Calculated properties

Q: What does r²SCAN give for orthorhombic Ag2GeTe3 in Cmc21, #36?
A: The formation enthalpy is -0.09 eV atom⁻¹.